{"compound": "Ca3In2O6", "space_group": "No. 139", "method": "GGA-PBEsol", "lowest q = 0 optical phonon frequency ν_opt (minus sign if imaginary) [1/cm]": -157.3, "average electronic part of the relative permittivity": 4.330, "mean long-wavelength refractive index": 2.081}
{"compound": "RbAlBiH", "space_group": "No. 156", "method": "SG4", "lowest q = 0 optical phonon frequency ν_opt (minus sign if imaginary) [1/cm]": 67.40}
{"compound": "SrRh2S6", "space_group": "No. 162", "method": "HSE", "lowest q = 0 optical phonon frequency ν_opt (minus sign if imaginary) [1/cm]": -58.72}
{"compound": "CS14", "space_group": "R-3m", "system": "at 1.5 GPa", "method": "MACE-MPA-0+D3(BJ) (machine-learned potential)", "remark": "doubtful: it relaxed to a cell whose proportions differ from the given one's by over 8%", "lowest q = 0 optical phonon frequency ν_opt (minus sign if imaginary) [1/cm]": 31.03}
{"compound": "CaYZn2Ga2", "space_group": "No. 164", "method": "SevenNet-l3i5 (machine-learned potential)", "lowest q = 0 optical phonon frequency ν_opt (minus sign if imaginary) [1/cm]": 59.04}
{"compound": "C14H10Bi4", "space_group": "P-1", "method": "rVV10", "remark": "doubtful: the k-mesh, or the interpolation on it, may be too coarse", "lowest q = 0 optical phonon frequency ν_opt (minus sign if imaginary) [1/cm]": 31.60}
{"compound": "MnCr2Co3", "space_group": "C2/m", "method": "GGA-PBEsol", "lowest q = 0 optical phonon frequency ν_opt (minus sign if imaginary) [1/cm]": 179.2}
{"compound": "Rh2AgCu3", "space_group": "P4/mmm", "method": "PET-OMat-S (machine-learned potential)", "lowest q = 0 optical phonon frequency ν_opt (minus sign if imaginary) [1/cm]": 79.04}
{"compound": "Co2Sn3", "space_group": "R-3c", "method": "PET-OMat-S (machine-learned potential)", "lowest q = 0 optical phonon frequency ν_opt (minus sign if imaginary) [1/cm]": 37.18}
{"compound": "Sr4In5La", "space_group": "P4/mmm", "method": "GGA-PBEsol", "lowest q = 0 optical phonon frequency ν_opt (minus sign if imaginary) [1/cm]": 37.79}
{"compound": "SrLaRu2Si2", "space_group": "No. 99", "method": "PET-OMAD-S (machine-learned potential)", "lowest q = 0 optical phonon frequency ν_opt (minus sign if imaginary) [1/cm]": 108.2}
{"compound": "Cs5AuO2Te", "space_group": "No. 123", "method": "GGA-PBEsol", "lowest q = 0 optical phonon frequency ν_opt (minus sign if imaginary) [1/cm]": 31.29, "optical absorption threshold at 10 per micron [eV]": 2.561, "R at 589 nm [%]": 16.51, "refractive index at a wavelength of 589 nm": 2.367, "optical constant k at λ = 589 nm": 0.060, "refractive index at a wavelength of 193 nm": 1.565}
{"compound": "KHSO3", "space_group": "P-1", "method": "MACE-MPA-0 (machine-learned potential)", "lowest q = 0 optical phonon frequency ν_opt (minus sign if imaginary) [1/cm]": 64.08}
{"compound": "HfZr", "space_group": "No. 187", "system": "biaxial ε∥ = +2%, (0001) plane", "method": "DFT-LDA", "lowest q = 0 optical phonon frequency ν_opt (minus sign if imaginary) [1/cm]": 78.20}
{"compound": "CaScIrPt", "space_group": "No. 38", "method": "r²SCAN", "remark": "doubtful: it relaxed to a cell whose proportions differ from the given one's by over 8%", "lowest q = 0 optical phonon frequency ν_opt (minus sign if imaginary) [1/cm]": 69.83}
{"compound": "C2H8AtN", "space_group": "No. 12", "method": "PET-MAD-S 1.6+D3(BJ) (machine-learned potential)", "remark": "doubtful: it relaxed to a cell whose proportions differ from the given one's by over 8%", "lowest q = 0 optical phonon frequency ν_opt (minus sign if imaginary) [1/cm]": 29.51}